Simulation summary

compound, system, theory, remark, C_Q(⁶⁷Zn) [MHz]
low-density amorphous InGaZnO₄ (5.53 g/cm³), "Zn atom (bonded to 4 O at 1.93 to 2.02 Å), no defects, quench #6", LAK on r²SCAN geometries, such values missed their lab check; a learned potential made the glass, -26.5